Simulation summary

H adatom on Mo(321) precovered with 1.2 ethylbenzene molecules per nm² (1.67 nm² cell, PhEt: ethylbenzene) was studied in RPBE//rev-vdW-DF2 (remark: the same calculation in rev-vdW-DF2 missed its lab check on clean surfaces), where its formation energy relative to H₂(g) equals -0.62 eV.
Within r²SCAN, near-interface Ga_Hf in an a-HfO₂/a-InGa₃Zn₂O₈ stack (6.1 Å into the amorphous HfO2 from interface 1, at a site bonded to 7 O, Fermi level at the VBM of amorphous InGa3Zn2O8, against α-Ga and hcp Hf) (remark: one site in one model; not checked against measurements) is found to have an E_form(q = 0) of 7.86 eV and an E_form(q = -1) of 8.42 eV.
Within rev-vdW-DF2, CH₃C(O)CHC(CH₂)O adsorbed on the Rh(100) surface (remark: this method missed its lab check) is found to have an energy of formation from CH₄(g), H₂O(g) and H₂(g) of 3.81 eV.
Within HSE, interstitial C close to the interfaces between SiO₂ and both polar basal faces of 4H-SiC (model 3) (1.9 Å into the 4H-SiC from interface 1, the Si face, (0001), of 4H-SiC against SiO2, bonded to 1 C + 2 Si at charge +2, bonded to 4 Si at charge -2, Fermi level at the VBM of 4H-SiC, against graphite) (remark: one site in one model; the defect moves or rebonds away from this site; not checked against measurements) is found to have an E_form(q = 0) of 5.70 eV.
Within HSE, Ga on Hf's site near the interface of amorphous HfO2 on amorphous In3GaZn2O8 (2.0 Å into the amorphous HfO2 from interface 2, at a site bonded to 7 O, Fermi level at the VBM of amorphous In3GaZn2O8, against α-Ga and hcp Hf) (remark: one site in one model; a hybrid's energy for a metal is a doubtful reference; not checked against measurements) is found to have an E_form(q = +1) of 5.86 eV, an E_form(q = 0) of 7.72 eV and an E_form(q = -1) of 8.55 eV.
H interstitial near the Si(110) interface with SiO₂ (3.0 Å from interface 2 on the amorphous SiO₂ side, Fermi level at the Si VBM, H₂ molecules as reference, 1 O neighbours (q = +1), 1 Si neighbours (q = -1)) was studied in HSE (remark: one site in one model; its rebonding leaves an atom further out short of a bond; the H stays a proton, with its electrons on the stack's own atoms; not checked against measurements), where its E_form(q = 0) equals 1.91 eV.
Within rev-vdW-DF2, H adatom on Al/Ir-terminated IrAl(110) with 8.8 CH₃ per nm² preadsorbed (surface cell area 1.02 nm²) (remark: this method missed its lab check on clean surfaces) is found to have a formation energy relative to H₂(g) of -0.36 eV and a change in adsorption energy relative to the clean surface (positive = weaker binding) of 0.26 eV.
CHOH adsorbed on Ru(0001) precovered with 1.3 cod per nm² (1.59 nm² cell, cod: 1,5-cyclooctadiene) was studied in rev-vdW-DF2 (remark: this method missed its lab check on clean surfaces; an adsorbed state may be short-lived), where its energy of formation from CH₄(g), H₂O(g) and H₂(g) equals 1.32 eV.
Within optB88-vdW//rev-vdW-DF2, Ni(CH₃CH(CH₃)NC(CH₃)NC(CH₃)CH₃)/Ni₂Al₃(101̄1) (Al-terminated) (remark: the same calculation in rev-vdW-DF2 missed its lab check) is found to have an E_form using solid Ni and CH₄, NH₃ and H₂ gases as references of 4.29 eV.
Within r²SCAN, an H-occupied O vacancy in amorphous In-Sn oxide with In:Sn = 1:1 (averaged over sites, EF = CBM, ½O₂ and ½H₂ references) (remark: a learned potential made the glass; not checked against measurements) is found to have an E_form, charge state +1 of 2.71 eV.
H adatom on Ni-terminated δ-Ni₂Si(100) (b < a < c setting) with 3.8 SiCl nm⁻² preadsorbed (surface cell area 1.05 nm²) was studied in rev-vdW-DF2 (remark: this method missed its lab check on clean surfaces), where its formation energy relative to H₂(g) equals -0.33 eV and its change in adsorption energy relative to the clean surface (positive = weaker binding) equals -0.06 eV.
Within optB86b-vdW on r2SCAN geometries, the v_N (q = 0) defect in VN [P6̄m2, No. 187] (element-rich limits at μi = μi(pure element) or where a vacancy formation energy reaches zero, other compounds neglected) (remark: not checked against measurements; may not be converged with the cell's size) is found to have a N-rich formation energy of 3.89 eV.